First-principles data

Formula	Symmetry	Case	Functional	Remark	Mean NN distance [Å]	Slab thickness between the outermost nuclei [Å]	Shortest interatomic distance [Å]
FeCo4Ni4(001) surface	I4/mmm, No. 139	6.9-Å-thick slab	DFT (r2SCAN)	-	2.429	5.344	2.420
BaMgAsF(100) surface	P4/nmm, No. 129	13.1-Å-thick slab	hybrid DFT (HSE06)	-	2.597	10.96	2.497
Ta2Ru	I4/mmm	(001) surface, 19.3 Å film	DFT (r2SCAN)	-	2.721	17.58	2.660
TaPd2Au6(100) surface	C2/m, No. 12	11.7-Å-thick slab	DFT (r2SCAN)	-	2.775	10.70	2.710
VWAsP(010) surface	Pmn21, No. 31	11.4-Å-thick slab	DFT (r2SCAN)	-	2.436	10.58	2.356
In3Ga2P4Sb(11-20) surface	R3m, No. 160	4.1-Å-thick slab	DFT (r2SCAN)	-	2.423	3.424	2.279
Cu2GeTe3(010) surface	Imm2, No. 44	6.3-Å-thick slab	DFT (r2SCAN)	-	2.515	4.543	2.492
Nb8Pt	I4/mmm	(110) surface, 13.7 Å film	DFT (r2SCAN)	-	2.785	11.37	2.753
CoSb2O6(10-10) surface	P-31m, No. 162	9.0-Å-thick slab	DFT (r2SCAN)	not the ground state	1.963	8.221	1.864
MgZn2S2Te	Imm2	(100) surface, 8.0 Å film	hybrid DFT (HSE06)	-	2.375	6.639	2.293
Co2Pt3Cu(101) surface	P4/mmm, No. 123	10.4-Å-thick slab	DFT-PBEsol	-	2.527	9.322	2.345
BaSrMg2Bi4(100) surface	I4mm, No. 107	4.6-Å-thick slab	DFT-PBEsol	-	3.038	7.373	2.822